{"formula": "monoclinic BeInAlSe2S2", "sg": "#5", "xc": "MACE-MPA-0 (machine-learned potential)", "S-wave velocity of the polycrystalline material [km/s]": 2.521, "Debye temperature from elastic wave velocities [K]": 293.2}
{"formula": "orthorhombic CoPS", "sg": "#31", "case": "+2% uniaxial strain parallel to [100]", "xc": "revTPSS", "strain energy Es [meV atom⁻¹]": 3.707, "uniaxial stress (tension positive) [GPa]": 4.523}